DFT results

Task: estimate the B3LYP-D4/C-PCM with no outer waters result for aqueous [Hf(C2H3O2)2(OH)3(H2O)]⁻ (pentagonal bipyramidal, singlet, ligand bound by 3 carboxyl O; ligand, in any protonation state: acetate).
Answer: shortest bond length from Hf to the ligand's carboxyl O 2.190 Å, longest bond length from Hf to the ligand's carboxyl O 2.344 Å, bond length from Hf to hydroxide 2.050 Å and bond length from Hf to water 2.351 Å